DFT results

W2C, (11-20) thin film, around 10 angstroms thick, outermost tungsten swapped out for vanadium; r²SCAN (remark: doubtful); work function φ: 3.42 eV
Ti2ZnO in Cmcm, (001) surface plane, 8.2 Å thick layer; LDA; work function φ: 3.95 eV
Ir3CuZn4 in I4/mmm, (100) surface plane, 10.5 Å thick layer; SG4; work function φ: 4.92 eV
Pd2AgZn6 in P-62m, (10-10) surface plane, 19.2 Å thick layer; r²SCAN+SOC; work function φ: 4.65 eV
Zr2Rh2In in P4/mbm, (100) surface plane, 7.5 Å thick layer; GGA-PBEsol; work function φ: 3.65 eV
FeB4 in Pnnm, (001) surface, 4.5 Å film; r²SCAN (remark: doubtful: a missing or small moment may come from starting with too little spin, or none); work function φ: 5.42 eV
Nb3Ru4Cu in I4/mmm, (100) surface plane, 8.8 Å thick layer; HSE06; work function φ: 4.57 eV
Y2RuF2 in I4/mmm, (100) surface plane, 3.5 Å thick layer; r²SCAN (remark: doubtful); work function φ: 2.66 eV